Li4ZnAlAs3 (Cm, No. 8) by DD-RSH-CAM with spin-orbit coupling → calculated smallest vertical gap relative to the band gap E_g, both from DD-RSH-CAM 0.19 eV